Simulation summary

We ran r2SCAN on a learned potential's paths on diffusion of interstitial sulfur in indium(II) sulfide (Pnnm, orthorhombic) (path: the easiest) and found that its migration barrier is 0.95 eV.
When C migration by the interstitial mechanism in TiO2 (I41/amd) (anatase, charge +4) is calculated with DFT-HSE06, the 3D migration barrier is 1.27 eV.